Calculated properties

We ran HSE06 (partly with r²SCAN force constants) + T-matrix and Boltzmann transport on palladium replacing carbon (PdC) in 4H-SiC (4H phase, 1×10^20 cm^-3 neutral defects on hexagonal C sites, average over crystal directions) (remark: the same calculation in r2SCAN missed its lab check; from a small supercell, whose images affect the defect strongly) and found that its κ_lat at 300 K with the defects modeled as pure mass disorder is 173 W m⁻¹ K⁻¹ and its κ_lat at 300 K with the defect modeled as a pure force-constant perturbation is 223 W m⁻¹ K⁻¹. We ran r²SCAN + T-matrix and Boltzmann transport on gold replacing indium (AuIn) in GaInZnO4 in #160 (ordered supercell, charge state 0, 1E+20 defects/cc, isotropic average) (remark: this method missed its lab check; the real, disordered material conducts heat much less well) and found that its lattice thermal conductivity at 300 K with a boundary scattering length of 20 nm is 5.12 W m⁻¹ K⁻¹, its lattice thermal conductivity at 300 K with a boundary scattering length of 100 nm is 8.72 W m⁻¹ K⁻¹ and its lattice thermal conductivity at 300 K with a boundary scattering length of 1000 nm is 14.4 W m⁻¹ K⁻¹.